DFT results

At the MACE-MPA-0 (machine-learned potential) level, Pu2C3-type La$_2$C$_3$ (-1.5% uniaxial strain parallel to [111]) shows a strain-induced change in total energy of 1.252 meV atom⁻¹ and a σ (uniaxial, tension positive) of -1.573 GPa. According to DFT (PBE), TiSiO4 (P2) (+3.6% biaxial strain in the (001) plane) has a strain-induced change in total energy of 11.70 meV atom⁻¹ and a mean in-plane stress σ$_∥$ (positive = tensile) of 3.798 GPa.